Calculated properties

When L21 ScAu2Al is calculated with PBEsol, the shear modulus μ is 25 GPa and the Young modulus is 70 GPa.
We ran Boltzmann equation in r²SCAN on AgHg2GaSe4 [I-42m] and found that its mean relative spectral width of the phonon modes at 300 K from Boltzmann transport theory at the r²SCAN level is 8.96 %.
We ran r2SCAN on CaLa4Si3O13 [P-3] and found that its shear modulus μ is 54 GPa and its Young modulus is 141 GPa.
We ran r2SCAN on ordered Mg0.5Cd0.5Ag3 [Pmm2] and found that its incompressibility is 92 GPa.
When the (111) surface of Ti2ZnIn [P4/mmm] is calculated with PBEsol, the γ_surf is 1.65 J m⁻².
When the (001) surface of BaAg3Al5 [Cmcm] is calculated with PBEsol, the γ_surf is 0.97 J m⁻².
We ran linear response in r²SCAN on Zr2Nb2C3 [R-3m] (spin-orbit: if heavy) and found that its electron-phonon coupling parameter λel-ph is 0.32.
We ran r²SCAN+U+rVV10 on Cu2CoTeO6 [Ibca] and found that its formation energy per atom is -1.08 eV atom⁻¹.
We ran r²SCAN, with HSE06's ε∞ on K2VTe3O12 [R-3m] and found that its highest zone-centre phonon wavenumber with the longitudinal-optical (LO) correction is 829 cm-1.
When Mn3Ni7Ge2 [I4/mmm] is calculated with PBEsol, the average current spin polarisation with electron–phonon scattering alone is 88 %, the max. current spin polarization P_max over all directions (e–ph scattering only) is 89 %, the absolute value of the average spin polarisation of the phonon-limited current is 88 % and the smallest principal value of the phonon-limited resistivity tensor at 300 K is 16.48 micro-ohm cm.
When Zr3Pd4Si4 [Immm] is calculated with r2SCAN, the lowest principal value of ρe-ph at 300 K from r2SCAN with any correction for spin-orbit interaction is 34.75 micro-ohm cm.
We ran an optimally tuned hybrid (PBE-based) on tetragonal lithium indium oxide and found that its tuned percentage of short-range HF exchange is 25.3 % and its spread Ω of the Wannier function used in the optimal tuning is 1.03 Å².
We ran r2SCAN on GdMn3V4O12 [Im-3] (remark: the magnetic order is undecided) and found that its largest atomic magnetic moment is 6.88 μB, its μ0M is 0.74 T, its spin polarization ratio at the Fermi energy (absolute value) is 100 % and its energy of the lowest non-ferromagnetic order relative to the ferromagnetic state is -1 meV per magnetic atom.
We ran r2SCAN on Zr3S [Cmcm] and found that its calculated density is 6.48 g/cc, its energy above the convex hull of competing phases is 28 meV/atom, its atomisation energy per atom is 5.90 eV atom⁻¹ and its total DOS at the Fermi energy is 0.50 per eV per atom.
We ran HSE06 on MnTi2S6 [P-31m] and found that its computed direct band gap is 0.90 eV.
When Mg2CrNb2O8 [C2/c] is calculated with r²SCANh, the formation energy per atom is -2.83 eV atom⁻¹.
We ran r²SCAN+U on Zn2Ge3O8 [P63mc] and found that its four-phonon scattering fraction for heat-carrying modes at 300 K from the Boltzmann transport equation with r2SCAN+U is 4.4 % and its relative increase in r²SCAN+U κph at T = 300 K with isotope scattering switched off is 1.8 %.
When V2Mn3Ga [Cmmm] is calculated with r2SCAN, the computed energy band gap is 0.00 eV.
We ran r²SCAN+U on Ba3MnO5 [I4/mcm] and found that its total magnetic moment per atom is 0.00 μ_B/atom.
When ZrSbO4 [P-1] is calculated with r2SCAN, the volume per atom is 12.8 A^3/atom.
When Mg2CdZnS4 [I-42m] is calculated with Boltzmann equation in r²SCAN, the fraction of the phonon thermal conductivity carried by interband tunneling at 300 K (r2SCAN BTE) is 1.31 %, the r2SCAN Boltzmann-transport lattice thermal conductivity anisotropy (highest/lowest direction) at 300 K is 1.34, the lowest directional κL at 300 K (r2SCAN, phonon BTE) is 8.15 W m⁻¹ K⁻¹, the mean relative spectral width of the phonon modes at 300 K from Boltzmann transport theory at the r²SCAN level is 1.17 % and the r²SCAN-calculated mean κph at 300 K is 10.0 W m⁻¹ K⁻¹.
When Nd4CS2 [Cmmm] is calculated with r²SCAN+rVV10, the calculated density is 6.04 g/cc, the energy above the convex hull of competing phases is 30 meV/atom and the total DOS at the Fermi energy is 0.38 per eV per atom.
When wolframite indium tantalate [P2/c] (gap: HSE06, wavelength: 589, thickness: 500) is calculated with an independent-particle absorption spectrum (r²SCAN, shifted to HSE06's gap), the computed offset of the absorption edge above Eg is 0.21 eV, the n(589 nm) is 2.10 and the optical birefringence at 589 nm is 0.067.
When Zr3AuS [Cmcm] (temperature: 300, mass of: S, mass: 1.0) is calculated with Boltzmann equation in r²SCAN, with S's mass set to 1 (remark: without scattering by electrons; metallic, and in good metals electrons carry most of the heat; the lattice part leaves out scattering by electrons, so may be too high), the b-axis lattice thermal conductivity at 300 K (BTE, r2SCAN) with the atomic mass of one element changed is 1.96 W m⁻¹ K⁻¹ and the c-axis lattice thermal conductivity at 300 K from the Boltzmann transport equation in r2SCAN with the atomic mass of one element altered is 3.18 W m⁻¹ K⁻¹.